Simulation summary

At the r²SCAN level, MgAg3Al3 (R-3) shows a field gradient Vzz (Mg) of 2.40 ×10²¹ V/m², a field gradient's asymmetry (Mg) of 0.00, a quadrupole coupling size (Mg) of 11.6 MHz, a highest NQR line (Mg) of 3.47 MHz, a field gradient Vzz (Ag) of 5.91 ×10²¹ V/m² and a field gradient's asymmetry (Ag) of 0.55.